DFT results

[DFT (r2SCAN)] O7Pt2Tl2 pyrochlore: total magnetic moment per atom = 0.00 μ_B/atom
[r2SCANh] holmium silver sulfide HoAgS2 [P4_32_12] (remark: without LO-TO splitting): highest optical phonon frequency at Γ = 337 cm^-1
[DFT (r2SCAN)] calcium zinc oxide Ca3ZnO4 [P6_3mc]: K_0 = 95 GPa
[DFT (r2SCAN)] Cd2O4Si [Imma]: theoretical density = 6.24 g/cm³, energy above the convex hull of competing phases = 70 meV atom⁻¹, atomization energy per atom = 4.60 eV per atom
[r2SCANh] KNbS5 [P21/c]: theoretical bandgap = 2.18 eV
[DFT (r2SCAN)] vanadium aluminum carbide V3Al2C [P4_132]: theoretical density = 4.97 g/cm³, atomization energy per atom = 5.27 eV per atom, density of states at the Fermi level = 0.52 per eV per atom
[Boltzmann equation in r2SCAN] scandium titanium oxide Sc2Ti2O7 [C2/m]: fractional contribution of intermode tunnelling to κ_ph at T = 300 K from the phonon Boltzmann equation in r2SCAN = 8.07 %, ratio of maximum to minimum directional lattice thermal conductivity at 300 K from the Boltzmann transport equation with the r2SCAN functional = 1.21, κ_lat along the lowest-conductivity axis (T = 300 K, BTE, r²SCAN) = 6.42 W/m·K, r2SCAN Boltzmann-equation mean phonon linewidth relative to frequency at 300 K = 2.85 %, average κ_L (r2SCAN, 300 K) = 6.93 W/m·K
[r2SCANh] ordered Hg0.5Cd0.5Te0.5Se0.5 [R3m]: enthalpy of formation = -0.48 eV per atom